Simulation summary

Formula & Space group & Case & Theory & Remark & Result \\
\hline
SnGe11 & P-4m2 & neutral Ge vacancy (site 1 of 6), 24-atom cell, Ge-rich & DFT (r2SCAN) & - & energy of formation 2.8 eV \\
TiCoSi & No. 189 & Li_Co, 1 in 9 & r2SCAN+rVV10 & doubtful: it includes the strain energy of another functional's geometry & substitution energy 1.2 eV \\
Ni₇Zn₃ & No. 12 & - & PBEsol+DMFT & - & maximum long-time d-shell magnetic moment in the paramagnetic phase 0.231 μB; largest instantaneous d-electron local moment 0.993 μB; quasiparticle mass enhancement 1.855 \\
SrMgGaGe2 & I-4m2 & (100) surface, 6.5 Å film & HSE12s & - & WF 3.8 eV \\
WCo₃Al₂ & No. 123 & (110) surface, 5.8 Å film & DFT-PBEsol & - & WF 4.8 eV \\
lanthanum(III) tungstate & No. 15 & - & r2SCAN+rVV10 & - & calculated largest E_g near the Fermi energy 4.283 eV; calculated occupied-unoccupied gap 4.283 eV \\
K₂RuOsO₂Cl₈ & No. 2 & - & DFT (LDA) & doubtful: it includes the strain energy of another functional's geometry & formation energy referenced to the C2/m phases of KOsOCl₄ and KRuOCl₄ -7.535 meV/atom \\
LaNi₂Zn₅ & - & (010)-oriented slab, about 7 Å thick (on the ordered crystal's own axes), with Mg for the outermost Zn & DFT (r2SCAN) & - & near-Fermi-level density of states (DOS, window half-width ≈ 0.2 eV) 0.585 states/eV per atom \\
Sc₆Zr₂O & No. 12 & - & DFT (r2SCAN) & - & volume 21 Å³/atom \\
Ti₂PBi & No. 194 & - & MS0 & - & near-Fermi-level density of states (DOS, window half-width ≈ 0.4 eV) 0.473 states/eV per atom \\
CaInBr3 & Cmcm & (010) surface, 13.8 Å film & hybrid DFT (HSE06) & - & surface formation energy 0.1 J/m2 \\
Zr₂Pd₂InSb & No. 122 & Cu_Pd, 1 in 8 & BEEF-vdW & doubtful: it includes the strain energy of another functional's geometry & substitution energy 1.5 eV \\